DFT results

crystal, theory, remark, calculated bandgap including band-tail states [eV]
amorphous Zn2SiO4, r²SCAN+rVV10, a learned potential made the glass, 2.79